Computed values

| compound | case | method | remark | result |
|---|---|---|---|---|
| amorphous In-Zn-O with In:Zn = 1:2 | O atom (bonded to 4 Zn at 1.92 to 2.20 Å), pristine, quenched model 3 | r²SCAN with semicore states | such values missed their lab check; a learned potential made the glass | ¹⁷O NMR quadrupolar coupling parameter C_Q 2.16 MHz |
| inward diffusion of S at the Si-terminated IrSi(011) surface | axes b < a < c, 1.3 S atoms/nm², from its most stable site up to 2.15 Å deep to that 2.15 to 4.3 Å deep | BEEF-vdW + harmonic transition-state theory on rescaled rev-vdW-DF2 geometries and vibrations | not checked against measurements; metastable, as a structure with a displaced host atom lies over 1 eV lower; a whole plane shifted sideways, so it may depend on the slab's size | rate constant at 200 °C expressed as log₁₀(k/s⁻¹) -0.4; rate constant at 300 °C expressed as log₁₀(k/s⁻¹) 2.0; rate constant at 400 °C expressed as log₁₀(k/s⁻¹) 3.7 |